* AgTaF8 in P-1: r2SCAN+rVV10 volumetric mass density 4.34 g cm⁻³, formation energy with respect to competing phases 42 meV/atom, cohesive energy (E$_{coh}$) 4.38 eV per atom
* Nd$_{2}$ThPt$_{2}$ in C2/m, #12: r2SCAN volumetric mass density 11.04 g cm⁻³, formation energy with respect to competing phases 26 meV/atom, total density of states (TDOS) at E$_{F}$ 0.72 per eV per atom
* In$_{5}$N$_{4}$ in R$\bar{3}$m, #166: r2SCAN+rVV10 volumetric mass density 6.81 g cm⁻³, formation energy with respect to competing phases 92 meV/atom, cohesive energy (E$_{coh}$) 3.64 eV per atom, total density of states (TDOS) at E$_{F}$ 0.29 per eV per atom
* Sc$_{6}$Hf$_{2}$WC$_{8}$ in P$\bar{3}$1m, #162: r2SCAN volumetric mass density 6.74 g cm⁻³, formation energy with respect to competing phases 52 meV/atom, cohesive energy (E$_{coh}$) 6.90 eV per atom, total density of states (TDOS) at E$_{F}$ 0.15 per eV per atom
* Sr$_{2}$NiCu in Amm2, #38: r2SCAN volumetric mass density 4.59 g cm⁻³, cohesive energy (E$_{coh}$) 3.02 eV per atom, total density of states (TDOS) at E$_{F}$ 0.525 per eV per atom
* Ti$_{7}$B$_{4}$C$_{5}$ in R$\bar{3}$m, #166: r2SCAN volumetric mass density 4.77 g cm⁻³, formation energy with respect to competing phases 13 meV/atom, cohesive energy (E$_{coh}$) 6.98 eV per atom, total density of states (TDOS) at E$_{F}$ 0.22 per eV per atom
* MoGaGe in Fdd2, #43: r2SCAN volumetric mass density 8.76 g cm⁻³, formation energy with respect to competing phases 31 meV/atom, cohesive energy (E$_{coh}$) 4.25 eV per atom, total density of states (TDOS) at E$_{F}$ 0.59 per eV per atom
* ordered Cs$_{0.5}$Na$_{0.5}$LuTe$_{2}$ in P6$_{3}$/mmc, #194: r2SCAN+rVV10 volumetric mass density 6.28 g cm⁻³, formation energy with respect to competing phases 2 meV/atom, cohesive energy (E$_{coh}$) 4.17 eV per atom
* CsMgP in P4/nmm, #129: r2SCAN+rVV10 volumetric mass density 3.67 g cm⁻³, formation energy with respect to competing phases -156 meV/atom, cohesive energy (E$_{coh}$) 2.86 eV per atom
* NaTaN$_{2}$ in P4$_{1}$2$_{1}$2, #92: r2SCAN volumetric mass density 6.08 g cm⁻³, formation energy with respect to competing phases 11 meV/atom, cohesive energy (E$_{coh}$) 5.76 eV per atom
* Ba$_{2}$AgTaO$_{5}$ in P4/mmm, #123: r2SCAN volumetric mass density 7.37 g cm⁻³, formation energy with respect to competing phases 44 meV/atom, cohesive energy (E$_{coh}$) 5.92 eV per atom
* Gd$_{7}$Cu$_{16}$TaO$_{32}$ in P1, #1: r2SCAN+U volumetric mass density 7.44 g cm⁻³, formation energy with respect to competing phases 81 meV/atom
* BiWSbO6 in C2: r2SCAN volumetric mass density 7.97 g cm⁻³, formation energy with respect to competing phases 13 meV/atom, cohesive energy (E$_{coh}$) 5.14 eV per atom
* RbSc$_{4}$TiB$_{8}$O$_{2}$ in R$\bar{3}$m, #166: r2SCAN+rVV10 volumetric mass density 4.17 g cm⁻³, formation energy with respect to competing phases 60 meV/atom, cohesive energy (E$_{coh}$) 6.35 eV per atom, total density of states (TDOS) at E$_{F}$ 0.18 per eV per atom
* BaTi$_{6}$O$_{12}$ in I4/m, #87: r2SCAN+U volumetric mass density 4.44 g cm⁻³, formation energy with respect to competing phases 0 meV/atom
* BiSc$_{3}$Ge$_{12}$Se$_{18}$ in R$\bar{3}$, #148: r2SCAN+rVV10 volumetric mass density 5.41 g cm⁻³, formation energy with respect to competing phases 58 meV/atom, cohesive energy (E$_{coh}$) 3.89 eV per atom
* RhVO$_{4}$ in C2/m, #12: r2SCAN+U volumetric mass density 4.95 g cm⁻³, formation energy with respect to competing phases 23 meV/atom
* LiMoIn26P26 in F-43m: r2SCAN+rVV10 volumetric mass density 4.67 g cm⁻³, formation energy with respect to competing phases 150 meV/atom, cohesive energy (E$_{coh}$) 3.34 eV per atom
* Zn$_{2}$ScAlO$_{5}$ in P6$_{3}$/mmc, #194: r2SCAN volumetric mass density 4.73 g cm⁻³, formation energy with respect to competing phases 45 meV/atom, cohesive energy (E$_{coh}$) 5.45 eV per atom
* Be15PtSe16 in C2/m: r2SCANh volumetric mass density 4.77 g cm⁻³
* Ta$_{3}$Re$_{4}$Al in I4/mmm, #139: PBEsol volumetric mass density 17.57 g cm⁻³, formation energy with respect to competing phases 69 meV/atom, total density of states (TDOS) at E$_{F}$ 0.56 per eV per atom
* Li$_{2}$Ti$_{6}$O$_{13}$ in C2/m, #12: r2SCAN volumetric mass density 3.25 g cm⁻³, cohesive energy (E$_{coh}$) 6.42 eV per atom
* Li$_{3}$Zn$_{14}$Ni$_{13}$Si$_{2}$O$_{32}$ in C2/m, #12: r2SCAN+U volumetric mass density 6.35 g cm⁻³, formation energy with respect to competing phases 128 meV/atom
* Sr3Al2O6 in I4/mmm: r2SCAN volumetric mass density 4.83 g cm⁻³, formation energy with respect to competing phases 43 meV/atom, cohesive energy (E$_{coh}$) 5.86 eV per atom
* rock-salt LiF: r2SCAN volumetric mass density 2.71 g cm⁻³, formation energy with respect to competing phases -764 meV/atom, cohesive energy (E$_{coh}$) 4.40 eV per atom; vs observed: density = 2.635 g/cm³ (cubic, 293 K), cohesive energy = 849 kJ/mol (enthalpy of atomization)
* Sc3Ni2Zn in Fd-3m: r2SCAN volumetric mass density 5.31 g cm⁻³, formation energy with respect to competing phases 62 meV/atom, cohesive energy (E$_{coh}$) 4.20 eV per atom, total density of states (TDOS) at E$_{F}$ 0.92 per eV per atom
* EuUS$_{2}$ in R$\bar{3}$m, #166: r2SCAN volumetric mass density 8.05 g cm⁻³, formation energy with respect to competing phases 55 meV/atom, cohesive energy (E$_{coh}$) 5.44 eV per atom, total density of states (TDOS) at E$_{F}$ 0.67 per eV per atom
* ScWC in Imma, #74: PBEsol volumetric mass density 9.46 g cm⁻³, formation energy with respect to competing phases 128 meV/atom, total density of states (TDOS) at E$_{F}$ 0.49 per eV per atom
* Mg2Ta2Mo3N8 in Cmcm: r2SCAN volumetric mass density 8.70 g cm⁻³, formation energy with respect to competing phases 42 meV/atom, cohesive energy (E$_{coh}$) 6.00 eV per atom, total density of states (TDOS) at E$_{F}$ 0.01 per eV per atom
* CsBiMgTeO$_{6}$ in P312, #149: r2SCAN+rVV10 volumetric mass density 5.09 g cm⁻³, formation energy with respect to competing phases 111 meV/atom, cohesive energy (E$_{coh}$) 4.13 eV per atom
* TlSb$_{31}$O$_{48}$ in P1, #1: r2SCANh volumetric mass density 5.76 g cm⁻³, formation energy with respect to competing phases 41 meV/atom
* PbTe$_{2}$O$_{7}$ in P2$_{1}$2$_{1}$2$_{1}$, #19: r2SCAN+U volumetric mass density 6.28 g cm⁻³, formation energy with respect to competing phases 51 meV/atom